Simulation summary

Formula & Space group & System & Method & Substitutional energy [eV] \\
\hline
Sc3Ni7P4 & C2/m & Pt substituting for Ni (site 2 of 4), 1 in 14 & r²SCAN & 0.10 \\